Calculated properties

the gas-phase ion-pair formation e⁻ + Rh(CO)(NH3) → Rh(NH3)⁻ (as loosely held pieces) + CO⁺ + e⁻ by CCSD(T)//ωB97X-D3(BJ) (remark: not checked against measurements) -> thermochemical threshold Eth(0 K) 16.22 eV
5-atom Sb nanocluster on β-Si3N4(10-10) whose surface holds 4.5 NH2 and 4.5 NH per nm², lowest form found, unreacted with the surface by r2SCAN+rVV10 (remark: this method missed its lab check) -> energy released per atom when isolated adatoms aggregate into the cluster (positive if exothermic) 1.87 eV, dissociation energy for loss of one atom as an isolated adatom 1.22 eV, per-atom atomisation energy of the adsorbed cluster into gas-phase atoms, leaving the clean slab 2.28 eV, energy cost of dividing into two surface-bound clusters with 3 and 2 atoms 1.37 eV
gas-phase dissociative ionization e⁻ + Mo(acac)3 → Mo(acac)2⁺ + acac + 2 e⁻, acac: acetylacetonato by ωB97M-V//ωB97X-D3(BJ) (remark: not checked against measurements) -> thermochemical threshold Eth(0 K) 10.02 eV
BF3 on an otherwise clean Cu(100) surface, coverage 0.99 per nm², intact by r2SCAN+rVV10 -> E_def(surface) 0.00 eV, deformation energy of the adsorbate 0.01 eV, adsorbate-surface interaction energy E_int at the adsorbed geometry -0.30 eV, nonlocal dispersion component of E_ads -0.16 eV, zero-point energy change upon adsorption (ΔZPE) 0.00 eV, highest adsorbate harmonic frequency 1431 cm⁻¹
InGaAs2, recoiling Ga atom, CuAu-ordered zinc blende structure, bonded to 4 As, 144-atom cell at 0 K, kicked along [0.33 -1 -0.5], 25° from pointing at a bonded neighbour, on a line that passes 1.0 Å from the As atom 2.3 Å ahead by r2SCAN molecular dynamics -> maximum displacement of the primary knock-on atom after a recoil of 17.2 eV 3.26 Å, maximum displacement of the primary knock-on atom after a recoil of 20.6 eV 3.54 Å, maximum displacement of the primary knock-on atom after a recoil of 22.6 eV 3.71 Å, maximum displacement of the primary knock-on atom after a recoil of 24.8 eV 4.95 Å
amorphous Ga2O3, O atom (of a hydroxyl; neighbours Ga at 1.89 Å (which has 4 O), Ga at 1.92 Å (4 O); H at 0.973 Å; 0.97 Å from the defect) at interstitial H (charge +1; as a hydroxyl; nearest metals Ga at 2.4 Å, Ga at 2.5 Å, Ga at 2.7 Å, Ga at 3.0 Å and Ga at 3.5 Å) by LAK on r2SCAN geometries (remark: such values missed their lab check; a learned potential made the glass; includes a lasting rearrangement of the glass; the sign means little, as η is near 1) -> ¹⁷O QCC (C_Q) 7.10 MHz, EFG asymmetry parameter η 0.97
InGaZnO4 (amorphous), reaction In-O + H2 → In-H + H-O of one molecule with one In-O bond, at one 2.18 Å bond picked as typical, with the attacked In bonded to 5 O, and the leaving O to 1 Ga, 1 Zn and 1 In at angles of 114° and 126° to the bond by r2SCAN+rVV10 (remark: not checked against measurements; a learned potential made the glass; the search is unsure in glasses with a metal) -> pre-reactive complex energy relative to the separated reactants (free molecule and empty glass) 1.15 eV
α-cristobalite SiO2(101) with 4.9 single silanols per nm², loss peak (mostly the antisymmetric deformation of CH3 bonded to Si) in the infrared difference spectrum (after less before, reacting groups only, field normal to the surface, 20 cm-1 line width) of the step O-SiMe3* + HfCl4 → O-HfCl3* + SiMe3Cl (earlier: SiMe3(NMe2) binds at O-H and loses NMe2 as HNMe2), 1.6 nm² cell by r2SCAN+rVV10 (remark: such values missed their lab check in r2SCAN+rVV10; the product may have lower forms) -> harmonic vibrational frequency 1464 cm⁻¹
α-GaN, calcium atom occupying a gallium lattice site, charge +1, spin 1, about Cs symmetry, nucleus: N with 3 Ga at 1.96 to 1.98 Å and 1 Ca at 2.26 Å, with the most spin, mean of 2 alike by r2SCAN on HSE06 geometries -> e²Qq/h (¹⁴N) 2.03 MHz, Voronoi spin population of the atom 0.554 electrons
SiO2 on diamond(111), Si atom (bonded to 4 O at 1.60 to 1.62 Å; 4.4 Å into the amorphous SiO2 from the interface) in a stack by r2SCAN ΔSCF on HSE06 geometries (remark: atoms' shifts narrowly missed their lab check; one small model of the interface; the frozen core made Si's shifts 12% too large in test molecules) -> Si 2p BE shift (reference: mean peak position inside the amorphous SiO2 film) -0.15 eV
C14 YOs2 (P63/mmc) by PBEsol + Boltzmann transport (remark: the same calculation in r2SCAN missed its lab check; the phonons aren't converged; the lattice has imaginary phonons at 295 K in one or more functionals; the mean free path is too short for Boltzmann transport to be reliable) -> ρa(673 K), phonon-limited 178 μΩ cm, ρph along the c axis at 673 K 102 μΩ cm, directionally averaged electron-phonon resistivity at 673 K 142 μΩ cm
amorphous In-Zn oxide (In:Zn = 2:1), O atom (bonded to 4 In; 3.62 Å from the defect) at an O vacancy holding two H (charge +2; as one H on metal and a hydroxyl; the missing O was bonded to 1 In and 2 Zn; nearest metals Zn at 1.7 Å, In at 2.1 Å, Zn at 2.5 Å, In at 3.4 Å and In at 3.5 Å) by HSE06 on r2SCAN geometries (remark: such values missed their lab check; a learned potential made the glass) -> ¹⁷O QCC (C_Q) 2.56 MHz
Ge(100)-p(2×2) (clean, buckled dimers), N atom (bonded to 2 C and Ti, and to Ge of the surface; one of 2 alike) of intact adsorbed Ti(NMe2)4, coverage 0.78 per nm² by r2SCAN ΔSCF on r2SCAN+rVV10 geometries (remark: its lab check passed, but had no case like this) -> EB(N 1s) (adsorbate-free surface E_vac = 0, calibrated to one experimental line) 403.64 eV
4H-SiC, hydrogen in an interstitial position next to a chlorine atom occupying a carbon lattice site, on the hexagonal site of C, net spin 1 μB at charge +1 and 0 μB at charge 0, in a metastable form at charge +1 by HSE06 + one-dimensional multiphonon theory (remark: near or past the s-wave limit, so it only shows fast capture; depends on where the coupling is taken; such values missed their lab check badly, and real capture can be far faster) -> direct multiphonon-emission cross section for conduction-band electron capture at 300 K, q = +1 1.5e-13 cm², direct multiphonon-emission cross section for conduction-band electron capture at 150 K, q = +1 2.6e-13 cm², direct multiphonon-emission cross section for conduction-band electron capture at 450 K, q = +1 1.2e-13 cm², nonradiative electron capture coefficient at 300 K, direct multiphonon emission, for a center initially in charge state +1 2.9e-06 cm³/s, Ea of the electron capture cross section around 300 K, defect initially in charge state +1 -0.02 eV
nitrogen-modified NiSi(010) (initially bare, 3.5 adsorbed N/nm², Pnma indexing with b as the smallest lattice constant), 1.13 nm² cell by RPBE//r2SCAN+rVV10 (remark: a rebuilt layer, which a real surface needn't reach; the starting surface has a lower form) -> work function (WF) 4.57 eV, ΔΦ relative to the unmodified surface 0.02 eV
Ti_3 on Mo(110)-(2×1)-O (0.5 ML, threefold hollow sites), lowest form found, including any reaction with the surface by r2SCAN+rVV10 (remark: this method missed its lab check; it reacts with the surface, and a lower structure may well be missing) -> energy released per atom when isolated adatoms aggregate into the cluster (positive if exothermic) 0.95 eV, ΔE per atom relative to bulk metal -1.12 eV, per-atom atomisation energy of the adsorbed cluster into gas-phase atoms, leaving the clean slab 6.00 eV